DFT results

CdTe (cadmium(II) telluride), copper substituting for cadmium (CuCd), defect charge of -1 | r2SCAN (remark: such values missed their lab check, which had only other elements) | Te 3d binding-energy shift from the defect-free crystal in the initial-state approximation (average of 4 atoms 2.6 Å from the defect center): -0.40 eV | Cd 3d binding-energy shift from the defect-free crystal in the initial-state approximation (average of 11 atoms 4.5 Å from the defect center): -0.30 eV